Computed values

zircon-type BVO, vanadium vacancy defect (Va_V), at the allowed chemical potentials that minimize its formation energy; r2SCAN with HSE06 band edges; E_form (EF at midgap): 3.07 eV
AsPSiZn (space group Cc), O substitutional on As (O_As), at the allowed chemical potentials that minimize its formation energy; r2SCAN with HSE06 band edges; E_form (EF at midgap): 2.27 eV
O12Tm6U (space group R-3), O vacancy defect (v_O), at (0.03, 0.22, 0.4), Wyckoff 18f, defect E_form minimized over allowed chemical potentials; r2SCAN with HSE06 band edges (remark: further charges may be stable); E_form (EF at midgap): -0.22 eV
SrBi6O4(PO4)4 (space group P-1), Cl on O's site, site 2i at 0.32 0.91 0.9, in the growth that favours it most; r2SCAN with HSE06 band edges; E_form (EF at midgap): 1.41 eV